DFT results

K2Se5S4 in P1, No. 1 | r2SCAN+rVV10 | CBM effective mass 1.50 m0
BiRh2Ti2Sb in Pm, No. 6 | DFT (r2SCAN) | CBM effective mass 0.85 m0
C5H16ClN2O4PPd in P-1, No. 2 | r2SCAN+rVV10 | CBM effective mass 5.70 m0
strontium chromate in I4_1/a, No. 88 | DFT (r2SCAN) | CBM effective mass 2.80 m0
CsNa2CuBr4 in Cmcm | r2SCAN+rVV10 | CBM effective mass 0.35 m0
SrBi2Nb2O9 in Cmc21 | DFT (r2SCAN) | CBM effective mass 0.98 m0
strontium zirconate in R-3c, No. 167 | DFT (r2SCAN) | CBM effective mass 0.84 m0
C22H28I4N4O2PtS2 in P-1 | r2SCAN+rVV10 | CBM effective mass 1.00 m0
AlYSr2S5 in Cmc2_1, No. 36 | DFT (r2SCAN) | CBM effective mass 0.52 m0
PaRbOCl4 in C2/m, No. 12 | r2SCAN+rVV10 | CBM effective mass 39.00 m0
Yb2(C2O4)(HPO3)2·4H2O in P-1, No. 2 | DFT (r2SCAN) | CBM effective mass 47.00 m0
ScAuS2 in R-3m, No. 166 | DFT (r2SCAN) | CBM effective mass 0.63 m0
AgSnSbSe3 in P21/m | r2SCAN+rVV10 | CBM effective mass 0.28 m0
Eu3FeO6 in Cmc21 | r2SCAN+U | CBM effective mass 30.00 m0
PuKO4 in C2/c, No. 15 | DFT (r2SCAN) | CBM effective mass 4.60 m0
hexagonal lanthanum oxysulfide | DFT (r2SCAN) | CBM effective mass 1.20 m0
RhTl2F6 in P-3m1, No. 164 | DFT (r2SCAN) | CBM effective mass 46.00 m0
Mn2SnO4 in Imma | r2SCAN+U | CBM effective mass 0.29 m0
HoKS2 in R-3m, No. 166 | r2SCAN+rVV10 | CBM effective mass 0.54 m0
In2HgCu2S5 in Cm, No. 8 | HSE06+SOC | CBM effective mass 0.13 m0
C8H12O4 in P-1 | r2SCAN+rVV10 | CBM effective mass 7.90 m0
PdK2I2Br2 in Pmm2, No. 25 | r2SCAN+rVV10 | CBM effective mass 0.66 m0
K3TlBr6 in P21/c | r2SCAN+rVV10 | CBM effective mass 1.70 m0
Cd2Rb2CsCl7 in I4/mmm, No. 139 | r2SCAN+rVV10 | CBM effective mass 0.48 m0
KMnAsCl6 in P312 | r2SCAN+U+rVV10 | CBM effective mass 1.60 m0
CsTl2LaCl6 in R3 | r2SCAN+rVV10 | CBM effective mass 31.00 m0
BeRb2GeCl6 in R3m, No. 160 | r2SCAN+rVV10 | CBM effective mass 0.57 m0
C12H6N18ORb2 in C2/c, No. 15 | r2SCAN+rVV10 | CBM effective mass 17.00 m0
YBa2HO3 in P4/nmm, No. 129 | DFT (r2SCAN) | CBM effective mass 0.83 m0
Ce2US5 in Pnma | DFT (r2SCAN) | CBM effective mass 0.86 m0
CdYIO6 in P-31c, No. 163 | DFT (r2SCAN) | CBM effective mass 0.42 m0
Zn2RaO3 in I4/mmm, No. 139 | DFT (r2SCAN) | CBM effective mass 0.23 m0